compound; system; method; remark; binding energy of the complex ((Si_{Al}–Hᵢ)•• formed from Si_{Al}• + Hᵢ•, positive if bound) [eV]
rhombohedral perovskite LAO; Si–H complex (Si_{Al}–Hᵢ); HSE06 hybrid DFT; Si_Al–H_i(+2) is lower with its parts further apart; -0.25